Computed values

According to LAK on r2SCAN geometries, a Zn atom (bonded to 4 O at 1.88 to 2.12 Å) in am-InGaZnO4 (defect-free, quenched sample 7) (remark: such values missed their lab check; a learned potential made the glass) has a zinc-67 quadrupolar coupling C_Q of 31.1 MHz.